With r²SCAN+U+rVV10, we obtain for NpCuCl6 (C2/m) a principal EFG component V<sub>zz</sub> at the Cu site of -14.4 ×10²¹ V/m², an EFG asymmetry parameter η at the Cu site of 0.05, a size of the Cu NMR quadrupolar coupling C<sub>Q</sub> of 76.5 MHz and a maximum copper nuclear quadrupole resonance (NQR) frequency of 38.3 MHz.